## a free-standing (11-20) film of 11 cation layers cut from wurtzite (P63mc) GaN, bare
PBEsol on r²SCAN+rVV10 geometries results
remark: not checked against measurements
surface energy σ (mean of both faces): 1.9 J m-2
energy difference ΔE relative to the bulk P63mc wurtzite polymorph: 302.7 meV per cation
absolute electrostatic potential energy difference between the vacuum regions on either side of the slab: 0.00 eV

## trimolybdenum silicide (Mo$_{3}$Si) in Pm$\bar{3}$n, (100) slab, outer planes as cut: Mo2Si/Mo/Mo2Si/Mo at depths of 0.0/1.2/2.4/3.7 Å
rev-vdW-DF2 results
remark: not checked against measurements
surface energy σ (at mid-range chemical potentials): 2.6 J m-2
surface energy σ (Si-poor limit): 2.6 J m-2
surface energy σ (Si-rich limit): 2.6 J m-2

## a free-standing (-101) film of 8 cation layers cut from monoclinic (P21/c) ZrO2, at -3% biaxial strain, bare
r²SCAN+rVV10 results
remark: not checked against measurements
surface energy σ (mean of both faces, relative to the equally strained crystal): 1.6 J m-2
energy difference ΔE relative to the undeformed monoclinic (P21/c) bulk crystal: 486.9 meV per cation
energy of the equally strained parent crystal relative to the unstrained bulk monoclinic (P21/c) phase: 63.6 meV per cation
absolute electrostatic potential energy difference between the vacuum regions on either side of the slab: 0.00 eV

## free-standing (010) slab of polar orthorhombic (Pca21) Hf$_{0.5}$Zr$_{0.5}$O$_{2}$ with 6 cation layers, polar axis c, Hf and Zr in alternate planes, at -1.5% biaxial strain, bare
r²SCAN+rVV10 results
remark: not checked against measurements
surface energy σ (mean of both faces, relative to the equally strained crystal): 2.3 J m-2
energy difference ΔE relative to the undeformed monoclinic (P21/c) bulk crystal: 669.0 meV per cation
energy of the equally strained parent crystal relative to the unstrained bulk monoclinic (P21/c) phase: 58.9 meV per cation
absolute electrostatic potential energy difference between the vacuum regions on either side of the slab: 0.00 eV